rhombohedral Al2LuScO6 (R3, #146) by PBEsol → hole effective mass (harmonic mean over directions) 2.683 m_e
monoclinic GaScSi2O7 (C2, #5) by PBE → hole effective mass (harmonic mean over directions) 2.236 m_e, Hill-averaged shear modulus G_H 68.67 GPa, Young's modulus (Voigt–Reuss–Hill average) 180.3 GPa, Poisson's ratio (Voigt–Reuss–Hill average) 0.313, longitudinal wave velocity of the polycrystalline aggregate 8.123 km s⁻¹
MgO (Fm-3m) by GLLB-SC → hole effective mass (harmonic mean over directions) 0.798 m_e
RbLiTa2O6 (R3m) by PBE → hole effective mass (harmonic mean over directions) 1.545 m_e